DFT results

Task: estimate the GFN1-xTB (tight binding) result for GaP [P6$_3$/mmc].
Answer: energy relative to the zinc blende structure 405.5 meV/atom